* single interstitial V atom in a-Si3N4, total cell charge +4, mean over cells of the lowest-energy site: r2SCAN meta-GGA (remark: a learned potential made the glass; charge or spin leaves the guest in some cells; the guest binds to a flaw of the glass in some cells) Bader effective charge of V, positive for electron loss 1.89 e, total spin magnetic moment 1 μ_B